When AgMnF6 in P-1 is calculated with r2SCAN+U, the depth of the opposite-spin VBM below the overall VBM is 0.34 eV and the spin splitting between the conduction band edges is 2.69 eV.

We ran r2SCAN+rVV10 on C6H20FeN14O8 in P-1 and found that its depth of the opposite-spin VBM below the overall VBM is 1.48 eV and its spin splitting between the conduction band edges is 0.20 eV.

When CrAsTe in Pca2$_{1}$, orthorhombic is calculated with r2SCAN, the depth of the opposite-spin VBM below the overall VBM is 0.16 eV and the spin splitting between the conduction band edges is 0.54 eV.

When Rb$_{3}$(O$_{2}$)F$_{2}$ in Immm, orthorhombic is calculated with r2SCAN, the depth of the opposite-spin VBM below the overall VBM is 0.46 eV and the spin splitting between the conduction band edges is 2.77 eV.

We ran r2SCAN+rVV10 on C$_{16}$H$_{20}$CuMo$_{6}$N$_{6}$O$_{22}$ in P$\bar{1}$, triclinic and found that its depth of the opposite-spin VBM below the overall VBM is 0.63 eV and its spin splitting between the conduction band edges is 0.80 eV.

We ran r2SCAN+rVV10 on CsCeSeS in P-6m2 and found that its depth of the opposite-spin VBM below the overall VBM is 1.77 eV and its spin splitting between the conduction band edges is 0.14 eV.

When Rb2VO(P2O7) in P212121 is calculated with r2SCAN+U, the depth of the opposite-spin VBM below the overall VBM is 1.43 eV and the spin splitting between the conduction band edges is 0.71 eV.

When TlIn$_{2}$CrBr$_{6}$ in P2$_{1}$/c, monoclinic is calculated with r2SCAN+U+rVV10, the depth of the opposite-spin VBM below the overall VBM is 0.08 eV and the spin splitting between the conduction band edges is 1.32 eV.

When Na$_{3}$Ce$_{3}$PaS$_{8}$ in R$\bar{3}$m, rhombohedral is calculated with r2SCAN+rVV10, the depth of the opposite-spin VBM below the overall VBM is 2.36 eV and the spin splitting between the conduction band edges is 0.23 eV.

When MgNiTiO(PO$_{4}$)$_{2}$ in Pnma, orthorhombic is calculated with r2SCAN+U, the depth of the opposite-spin VBM below the overall VBM is 0.20 eV and the spin splitting between the conduction band edges is 0.02 eV.

When MgMnSnF$_{6}$ in P312, trigonal is calculated with r2SCAN+U, the depth of the opposite-spin VBM below the overall VBM is 0.75 eV and the spin splitting between the conduction band edges is 0.23 eV.

When K2PaCl4F2 in C2/m is calculated with r2SCAN+rVV10, the depth of the opposite-spin VBM below the overall VBM is 3.31 eV and the spin splitting between the conduction band edges is 0.40 eV.